## Ru₃Rh₄Co₇ intermetallic (P3m1, trigonal)
MACE-MPA-0 (machine-learned potential) results
elastic modulus C44: 96.56 GPa
VRH Poisson's ratio: 0.285

## Ta₄N₅ (tantalum nitride), film, in (100) orientation,, about 14 Å thick, with oxygen in place of the outermost nitrogen
HSE06 results
density of states within about 0.2 eV of the Fermi energy: 0.227 states/eV per atom

## NiCuSb2 (P-3m1), (11-20) surface, 14.2 Å film
PBEsol results
theoretical Eg: 0.00 eV

## Sr2CoReO6 (P21/c), neutral Re vacancy, 40-atom cell, from the pure elements
r2SCAN+rVV10 results
remark: not the ground state; doubtful: it includes the strain energy of another functional's geometry
defect formation energy: 4.97 eV

## BiSbTe3, sheet
r2SCAN+D3(BJ) results
remark: doubtful
E_vac − E_VBM: 5.31 eV

## WMo₂Ru₃ intermetallic (P-6m2, hexagonal)
PET-OMat-S (machine-learned potential) results
remark: without LO-TO splitting
ω_max(Γ): 211 1/cm

## PtSn₂Nb₂S₁₀ (platinum tin niobium sulfide) (Cm, monoclinic)
HSE06+D3(BJ) results
remark: doubtful: it includes the strain energy of another functional's geometry
formation energy from the elements: -0.75 eV atom⁻¹

## MgFe4Sn6 (I-42m)
HSE06 results
remark: doubtful: it includes the strain energy of another functional's geometry
formation energy from the elements: 0.12 eV atom⁻¹

## Sc₂AuAl₃ intermetallic (P6₃/mmc, hexagonal)
r2SCAN results
formation energy from the elements: -0.67 eV atom⁻¹

## Au₂Zn₂In intermetallic (I4/mmm, tetragonal), (100) slab, 9.2-Å-thick slab
HSE06 results
theoretical Eg: 0.00 eV

## Sc₄IrRh₃Pt₄Zn₄ (P-43m, cubic)
OFR2 results
remark: doubtful: it includes the strain energy of another functional's geometry
formation energy from the elements: -0.84 eV atom⁻¹

## Sn₃GeSi₂ (I-4m2, tetragonal)
N12-SX results
theoretical Eg: 0.93 eV

## LaIrRhAs₂ (lanthanum iridium rhodium arsenide) (Cmme, orthorhombic)
r2SCAN results
lattice parameter along the a axis: 6.164 Å
unit-cell edge length b: 6.171 Å
c-axis length: 9.855 Å

## B20 MnSi (P213), (001) surface, 8.9 Å film
PBEsol results
specific surface energy: 2.47 J m-2

## Y₂PdAu₃Ga₄ intermetallic (P-4m2, tetragonal), point defect V(Au)⁰ (5-fold site), 30 atoms/cell
optPBE-vdW results
density of states within about 0.4 eV of the Fermi energy: 0.515 states/eV per atom

## Ag5In (R32)
PBEsol results
density of states within about 0.4 eV of the Fermi energy: 0.264 states/eV per atom

## zinc blende ZnS, point defect Re(Zn), 1 of 16 replaced
vdW-DF results
remark: doubtful: it includes the strain energy of another functional's geometry
substitution energy E_sub: 4.88 eV

## Zn₃SeTe₂(10-10) (P6₃mc, hexagonal), 10.9-Å-thick slab
PET-OMat-S (machine-learned potential) results
specific surface energy: 0.19 J m-2

## Sr3Zn3Si2Ge (R32)
PBEsol results
average volume per atom: 23.5 Å^3/atom

## Ti₆C₅O (C2/m, monoclinic), point defect V(C)⁰ (site 3 of 3), 36 atoms/cell
HISS results
density of states within about 0.4 eV of the Fermi energy: 0.189 states/eV per atom

## MgLaNO (Pmc2₁, orthorhombic)
B1WC results
theoretical Eg: 2.01 eV

## CuAl₇ intermetallic (Fm-3m, cubic), point defect Cu(Al)⁰ (next to 10 Al and 2 Cu), 64 atoms/cell
rev-vdW-DF2 results
density of states within about 0.4 eV of the Fermi energy: 0.368 states/eV per atom

## Sc₂TiRu₃Si₃ (scandium titanium ruthenium silicide) (Amm2, orthorhombic), (010) slab, 11.6-Å-thick slab
vdW-DF3-opt2 results
theoretical Eg: 0.00 eV

## Y₂Ni₂Ga intermetallic (Immm, orthorhombic), (010) slab, 10.6-Å-thick slab
r2SCAN+rVV10 results
density of states within about 0.2 eV of the Fermi energy: 0.791 states/eV per atom